Simulation summary

compound & symmetry & functional & calculated band gap [eV] \\
\hline
Nb$_{5}$Ag & Cmmm & HSEsol & 0.0 \\